Calculated properties

Calculations on rhombohedral Ca$_2$BiI [No. 166] with r²SCAN yield a hole mass (harmonic mean over directions) of 0.433 m_e.

Calculations on monoclinic PtTeO$_3$ [No. 11] with rVV10 (remark: doubtful) yield a hole mass (harmonic mean over directions) of 2.065 m_e.